Cs3AlTe3 (space group P21/c) was studied in r²SCAN+rVV10, where its Cs root mean square displacement (1D RMSD) at 298 K equals 0.196 Å, its Al root mean square displacement (1D RMSD) at 298 K equals 0.147 Å and its Te root mean square displacement (1D RMSD) at 298 K equals 0.168 Å. Mn₂P₂Sr (space group I4/mmm, No. 139) was studied in DFT-r2SCAN, where its Sr root mean square displacement (1D RMSD) at 298 K equals 0.114 Å, its Mn root mean square displacement (1D RMSD) at 298 K equals 0.092 Å and its P root mean square displacement (1D RMSD) at 298 K equals 0.093 Å. Within DFT-r2SCAN, AlIr₂Ti (space group I4/mmm, No. 139) is found to have an Ir root mean square displacement (1D RMSD) at 298 K of 0.067 Å, a Ti root mean square displacement (1D RMSD) at 298 K of 0.067 Å and an Al root mean square displacement (1D RMSD) at 298 K of 0.073 Å. Cu₃Si (space group Pmmn, No. 59) was studied in DFT-r2SCAN, where its Cu root mean square displacement (1D RMSD) at 298 K equals 0.086 Å and its Si root mean square displacement (1D RMSD) at 298 K equals 0.078 Å. Sr2Sn (space group Pnma) was studied in DFT-r2SCAN, where its Sr root mean square displacement (1D RMSD) at 298 K equals 0.132 Å and its Sn root mean square displacement (1D RMSD) at 298 K equals 0.121 Å. RbOH·H₂O (space group Cmc2₁, No. 36) was studied in DFT-r2SCAN, where its Rb root mean square displacement (1D RMSD) at 298 K equals 0.155 Å, its O root mean square displacement (1D RMSD) at 298 K equals 0.171 Å and its H root mean square displacement (1D RMSD) at 298 K equals 0.190 Å. Within DFT-r2SCAN, LiYS2 (space group R-3m) is found to have a Li root mean square displacement (1D RMSD) at 298 K of 0.196 Å, an Y root mean square displacement (1D RMSD) at 298 K of 0.088 Å and a S root mean square displacement (1D RMSD) at 298 K of 0.091 Å. Within DFT-r2SCAN, In2AlN3 (space group Cmc21) is found to have an In root mean square displacement (1D RMSD) at 298 K of 0.067 Å, an Al root mean square displacement (1D RMSD) at 298 K of 0.062 Å and a N root mean square displacement (1D RMSD) at 298 K of 0.070 Å.